formula  functional  result
protolytic elimination of CH₄ from Pt(CH₃)I(CO)₂ + HI to form PtI₂(CO)₂ in the gas phase  ωB97X-D3(BJ)  Pt-C distance (reacting bond in the first reactant) 2.08 Å; Pt-C Mayer bond order (reacting bond in the first reactant) 0.87; Hirshfeld charge on the Pt in the first reactant 0.26 e; H-I distance (reacting bond in the second reactant) 1.61 Å; H-I Mayer bond order (reacting bond in the second reactant) 0.99
gas-phase ligand exchange Pt(CH3)3Cp + Al(CH3)3 → Pt(CH3)4 + Al(CH3)2Cp  ωB97X-D3(BJ)  Pt-C distance (new bond in the first product) 2.10 Å; Pt-C Mayer bond order (new bond in the first product) 0.80; Hirshfeld charge on the Pt in the first product 0.54 e; Al-C distance (new bond in the second product) 2.26 Å; Al-C Mayer bond order (new bond in the second product) 1.88; Hirshfeld charge on the Al in the second product 0.50 e
the gas-phase insertion Pt(CH3)2(CO)2 + SiCl2 → Pt(SiCl2CH3)(CH3)(CO)2  ωB97X-D3(BJ)  Pt-C distance (broken bond, in the product) 3.61 Å; Pt-C Mayer bond order (broken bond, in the product) 0.00; Pt-Si distance (new bond in the product) 2.35 Å; Pt-Si Mayer bond order (new bond in the product) 0.83; Si-C distance (new bond in the product) 1.86 Å; Si-C Mayer bond order (new bond in the product) 1.17
protolytic elimination of CH₄ from Pt(CH₃)(NH₂)(CO)₂ + NH₃ to form Pt(NH₂)₂(CO)₂ in the gas phase  ωB97X-D3(BJ)  Pt-C distance (reacting bond in the first reactant) 2.08 Å; Pt-C Mayer bond order (reacting bond in the first reactant) 0.88; Hirshfeld charge on the Pt in the first reactant 0.30 e; H-N distance (reacting bond in the second reactant) 1.01 Å; H-N Mayer bond order (reacting bond in the second reactant) 1.00